* zinc-blende Ge0.5Si0.5 [F-43m, No. 216], substitutional gadolinium on the silicon site, with the pure elements as reservoirs: HSE06 hybrid DFT (remark: the guest's 4f shell is frozen; not checked against measurements) formation energy with Fermi level in mid gap 1.88 eV, most stable charge with Fermi level in mid gap -1 e, formation energy with Fermi level at valence band top (charge -1) 2.43 eV
* CuAu-ordered Ga0.5Al0.5As [P-4m2, No. 115], boron at an interstitial site, an ordered alloy, with the pure elements as reservoirs: r²SCAN with HSE06 band edges (remark: a lower state may be missing; not checked against measurements) formation energy with Fermi level in mid gap 4.06 eV, most stable charge with Fermi level in mid gap 1 e
* zinc-blende AlAs [F-43m], Sn on As's site, with the pure elements as reservoirs: r²SCAN with HSE06 band edges (remark: not checked against measurements) formation energy with Fermi level in mid gap 2.75 eV, most stable charge with Fermi level in mid gap -1 e
* 3C-SiC, substitutional selenium on the carbon site, with the pure elements as reservoirs: r²SCAN with HSE06 band edges (remark: not converged with the cell's size; not checked against measurements) formation energy with Fermi level in mid gap 2.43 eV, most stable charge with Fermi level in mid gap 2 e
* Ge, phosphorus at an interstitial site, with the pure elements as reservoirs: HSE06 hybrid DFT (remark: an unsure finite-size correction; a lower state may be missing; not checked against measurements) formation energy with Fermi level in mid gap 3.49 eV, most stable charge with Fermi level in mid gap 1 e, formation energy with Fermi level at valence band top (charge +1) 3.11 eV, formation energy with Fermi level at valence band top (charge 0) 3.54 eV, formation energy with Fermi level at valence band top (charge -1) 4.13 eV
* ferroelectric orthorhombic ZrO2, silver at an interstitial site, with the pure elements as reservoirs: HSE06 hybrid DFT (remark: a lower state may be missing; not checked against measurements) formation energy with Fermi level in mid gap 5.46 eV, most stable charge with Fermi level in mid gap 1 e, formation energy with Fermi level at valence band top (charge +3) 0.48 eV, formation energy with Fermi level at valence band top (charge +2) 1.35 eV, formation energy with Fermi level at valence band top (charge +1) 2.69 eV, formation energy with Fermi level at valence band top (charge -1) 11.41 eV
* 2H-MoS2 [P63/mmc, No. 194], substitutional calcium on the molybdenum site, with the pure elements as reservoirs: r²SCAN+rVV10 with HSE06 band edges (remark: not checked against measurements) formation energy with Fermi level in mid gap 2.45 eV, most stable charge with Fermi level in mid gap -1 e
* β-Si3N4, substitutional oxygen on the nitrogen site, on the 2c site with 3 Si neighbours at a mean 1.73 Å, with the pure elements as reservoirs: r²SCAN with HSE06 band edges (remark: not checked against measurements) formation energy with Fermi level in mid gap -1.00 eV, most stable charge with Fermi level in mid gap 1 e
* zinc-blende ZnS [F-43m, No. 216], substitutional antimony on the sulfur site, with the pure elements as reservoirs: r²SCAN with HSE06 band edges (remark: not checked against measurements) formation energy with Fermi level in mid gap 3.49 eV, most stable charge with Fermi level in mid gap -1 e
* wurtzite CdSe, substitutional hafnium on the cadmium site, with the pure elements as reservoirs: HSE06 hybrid DFT (remark: a hybrid suits this metal reservoir poorly; not checked against measurements) formation energy with Fermi level in mid gap -1.40 eV, most stable charge with Fermi level in mid gap 2 e, formation energy with Fermi level at valence band top (charge +2) -2.98 eV
* C1 N4 Si2 [Aea2, No. 41], zinc at an interstitial site, with the pure elements as reservoirs: rev-vdW-DF2 with HSE06 band edges (remark: a lower state may be missing; not checked against measurements) formation energy with Fermi level in mid gap 2.01 eV, most stable charge with Fermi level in mid gap 0.00 e
* rutile SnO2 [P42/mnm, No. 136], chlorine at an interstitial site, with the pure elements as reservoirs: rev-vdW-DF2 with HSE06 band edges (remark: a lower state may be missing; not checked against measurements) formation energy with Fermi level in mid gap 4.24 eV, most stable charge with Fermi level in mid gap 1 e
* In1 P1, substitutional bismuth on the phosphorus site, with the pure elements as reservoirs: HSE06 hybrid DFT (remark: not checked against measurements) formation energy with Fermi level in mid gap 1.24 eV, most stable charge with Fermi level in mid gap 0.00 e, formation energy with Fermi level at valence band top (charge +1) 1.15 eV, formation energy with Fermi level at valence band top (charge 0) 1.24 eV
* rhombohedral BaTiO3 [R3m, No. 160], substitutional carbon on the titanium site, with the pure elements as reservoirs: rev-vdW-DF2 with HSE06 band edges (remark: not checked against measurements) formation energy with Fermi level in mid gap 6.74 eV, most stable charge with Fermi level in mid gap 0.00 e
* Al3 N4 Y1 [Cm, No. 8], substitutional phosphorus on the yttrium site, an ordered alloy, with the pure elements as reservoirs: HSE06 hybrid DFT (remark: a hybrid suits this metal reservoir poorly; not checked against measurements) formation energy with Fermi level in mid gap 0.11 eV, most stable charge with Fermi level in mid gap 2 e, formation energy with Fermi level at valence band top (charge +2) -3.63 eV, formation energy with Fermi level at valence band top (charge 0) 3.39 eV
* In1 N1, substitutional tin on the indium site, with the pure elements as reservoirs: r²SCAN with HSE06 band edges (remark: an unsure finite-size correction; not checked against measurements) formation energy with Fermi level in mid gap -1.10 eV, most stable charge with Fermi level in mid gap 1 e
* Si, gold at a substitutional site, with the pure elements as reservoirs: r²SCAN with HSE06 band edges (remark: not checked against measurements) formation energy with Fermi level in mid gap 1.69 eV, most stable charge with Fermi level in mid gap 0.00 e
* Ga1 In1 O4 Zn1 [R3m, No. 160], substitutional beryllium on the indium site, with the pure elements as reservoirs: rev-vdW-DF2 with HSE06 band edges (remark: not checked against measurements) formation energy with Fermi level in mid gap 0.82 eV, most stable charge with Fermi level in mid gap -1 e
* Al1 Sb1, substitutional cobalt on the aluminum site, with the pure elements as reservoirs: r²SCAN+rVV10 with HSE06 band edges (remark: not checked against measurements) formation energy with Fermi level in mid gap 1.50 eV, most stable charge with Fermi level in mid gap -1 e
* hexagonal La2O3 [P-3m1], vanadium (V, which isn't a vacancy) on La's site, in the growth that favours it most, with chemical potentials relative to the elements of -0.01 eV for V and -1.91 eV for La: r²SCAN with HSE06 band edges (remark: not checked against measurements) formation energy with Fermi level in mid gap 0.84 eV
* HfZrO4 [P21], Ga on Zr's site, an ordered alloy, with the pure elements as reservoirs: HSE06 hybrid DFT (remark: a hybrid suits this metal reservoir poorly; not checked against measurements) formation energy with Fermi level in mid gap 6.07 eV, most stable charge with Fermi level in mid gap -1 e, formation energy with Fermi level at valence band top (charge +1) 6.50 eV, formation energy with Fermi level at valence band top (charge -1) 8.94 eV
* ferroelectric LiTaO3 [R3c], Ti on Li's site, with the pure elements as reservoirs: rev-vdW-DF2 with HSE06 band edges (remark: not checked against measurements) formation energy with Fermi level in mid gap -3.36 eV, most stable charge with Fermi level in mid gap 3 e
* Se1 Zn1, substitutional sodium on the zinc site, with the pure elements as reservoirs: rev-vdW-DF2 with HSE06 band edges (remark: not checked against measurements) formation energy with Fermi level in mid gap 0.49 eV, most stable charge with Fermi level in mid gap -1 e
* monoclinic Ga2O3, substitutional chromium on the gallium site, on the 4i site with 6 O neighbours at a mean 2.00 Å, with the pure elements as reservoirs: HSE06 hybrid DFT (remark: a hybrid suits this metal reservoir poorly; not checked against measurements) formation energy with Fermi level in mid gap -1.11 eV, most stable charge with Fermi level in mid gap 0.00 e, formation energy with Fermi level at valence band top (charge +1) -2.33 eV, formation energy with Fermi level at valence band top (charge 0) -1.11 eV
* Ga1 Sb1, phosphorus at an interstitial site, with the pure elements as reservoirs: HSE06 hybrid DFT (remark: an unsure finite-size correction; not converged with the cell's size; a lower state may be missing; not checked against measurements) formation energy with Fermi level in mid gap 2.76 eV, most stable charge with Fermi level in mid gap 0.00 e, formation energy with Fermi level at valence band top (charge 0) 2.76 eV
* 2H-MoTe2, substitutional silicon on the tellurium site, with the pure elements as reservoirs: rev-vdW-DF2 with HSE06 band edges (remark: not checked against measurements) formation energy with Fermi level in mid gap 1.52 eV, most stable charge with Fermi level in mid gap 0.00 e
* alpha-Al2O3, substitutional ruthenium on the aluminum site, with the pure elements as reservoirs: r²SCAN with HSE06 band edges (remark: not checked against measurements) formation energy with Fermi level in mid gap 7.08 eV, most stable charge with Fermi level in mid gap 0.00 e
* zinc-blende BP [F-43m], H on P's site, with the pure elements as reservoirs: HSE06 hybrid DFT (remark: not checked against measurements) formation energy with Fermi level in mid gap 5.25 eV, most stable charge with Fermi level in mid gap 0.00 e, formation energy with Fermi level at valence band top (charge +2) 4.61 eV, formation energy with Fermi level at valence band top (charge +1) 4.64 eV, formation energy with Fermi level at valence band top (charge 0) 5.25 eV, formation energy with Fermi level at valence band top (charge -1) 6.70 eV
* C [Fd-3m, No. 227], copper at an interstitial site, with the pure elements as reservoirs: r²SCAN with HSE06 band edges (remark: a lower state may be missing; not checked against measurements) formation energy with Fermi level in mid gap 17.06 eV, most stable charge with Fermi level in mid gap 1 e
* Te1 Zn1, substitutional magnesium on the zinc site, with the pure elements as reservoirs: rev-vdW-DF2 with HSE06 band edges (remark: not checked against measurements) formation energy with Fermi level in mid gap -0.70 eV, most stable charge with Fermi level in mid gap 0.00 e
* Al1 N1, iron at an interstitial site, with the pure elements as reservoirs: HSE06 hybrid DFT (remark: a lower state may be missing; a hybrid suits this metal reservoir poorly; not checked against measurements) formation energy with Fermi level in mid gap 5.30 eV, most stable charge with Fermi level in mid gap 1 e, formation energy with Fermi level at valence band top (charge +3) 0.25 eV, formation energy with Fermi level at valence band top (charge +2) 0.46 eV, formation energy with Fermi level at valence band top (charge +1) 2.50 eV, formation energy with Fermi level at valence band top (charge 0) 6.55 eV
* monoclinic HfO2, substitutional sulfur on the oxygen site, on the 4e site with 3 Hf + 1 O neighbours at a mean 2.19 Å, with the pure elements as reservoirs: HSE06 hybrid DFT (remark: not checked against measurements) formation energy with Fermi level in mid gap 5.10 eV, most stable charge with Fermi level in mid gap 0.00 e, formation energy with Fermi level at valence band top (charge +4) -1.94 eV, formation energy with Fermi level at valence band top (charge +2) 1.07 eV, formation energy with Fermi level at valence band top (charge 0) 5.10 eV, formation energy with Fermi level at valence band top (charge -2) 16.38 eV